At the r²SCAN+rVV10 level, C7H6Cl2O3S (P-1) shows an electron effective mass of 9.90 m_e.